We ran r²SCAN+rVV10 on the reaction Si-C + CH3OH → Si-OCH3 + H-C of one molecule with one Si-C bond in amorphous SiOCN containing 11 atomic percent hydrogen (modeled as Si₄₀O₄₀N₁₈C₁₀H₁₄) (at one 1.86 Å bond picked as typical, with the attacked Si bonded to 2 O, 1 N and 1 C, and the leaving C to 2 H and 2 Si at angles of 109°, 110° and 112° to the bond) (remark: the glass is a bond-switching model; other bonds change too) and found that its ZPE(products) − ZPE(free reactant molecule) − ZPE(empty glass) is 0.12 eV.
We ran r²SCAN+rVV10 on the reaction SiH3* → SiH2* + H* (decomposition of an adsorbed fragment; the group's H moves to a surface Si atom that is two bonds from its site) at the two atoms of one dimer (Si-SiH3 and Si-H) on otherwise clean Si(001)-2x1 strained in plane by +3.0% (2.51 nm² cell) (remark: a bare dimer is flat rather than buckled in some state; its electronic state is in doubt; on this stretched face a flat dimer may be lower) and found that its ZPE contribution to the reaction energy ΔE is -0.04 eV.
We ran r²SCAN+rVV10 on the reaction Ti-O + H2S → Ti-SH + H-O of one molecule with one Ti-O bond in amorphous TiO2 (at one 1.94 Å bond picked as typical, with the attacked Ti bonded to 6 O, and the leaving O to 3 Ti at angles of 113° and 134° to the bond) (remark: a learned potential made the glass; other bonds change too; the molecule splits at another bond first) and found that its ZPE(products) − ZPE(free reactant molecule) − ZPE(empty glass) is 0.18 eV.
We ran r²SCAN+rVV10 on the ligand transfer F* + CCl4 → Cl* + CFCl3, which hands Cl to a top Zr atom (originally bonded to 5 F and 3 O) on fluorinated (-111) surface of monoclinic ZrO₂ with 18.0 F atoms per nm² (1.33 nm² cell) (remark: other bonds change too; the product has a lower form; the starting site has a lower form; the surface is metastable, as it has a lower form) and found that its zero-point contribution to the reaction energy with reactants and products both at infinite separation is 0.02 eV.
We ran r²SCAN+rVV10 on the reaction O-H* + O-TiCl3* → (O)2TiCl2* + HCl (later ligand exchange; following O-H* + TiCl4 → O-TiCl3* + HCl; the grafted Ti is bonded to two O and one OH of the surface) on hydroxylated m-HfO₂(001) (7.6 bridging OH nm⁻²) (1.06 nm² cell) and found that its zero-point energy correction to ΔE, products separated is -0.12 eV.
When the reaction B(C2H5)2* → BH(C2H5)* + C2H4(g) (β-hydride elimination; the group's β H atom goes to the B atom that bore the alkyl) at the two atoms of one dimer (Ge-B(C2H5)2 and Ge-H) on otherwise H-covered Ge(001)-2×1 (2.56 nm² cell) is calculated with r²SCAN+rVV10, the zero-point correction to ΔE_rxn, to the separated products is -0.20 eV.
When the reaction Si2Cl6 → SiCl3* + SiCl3* (dissociative adsorption; SiCl3 = trichlorosilyl) on bare GaN(10-10) (0.99 nm² cell) is calculated with r²SCAN+rVV10, the zero-point correction to the reaction energy from the separated reactants to the product is 0.03 eV.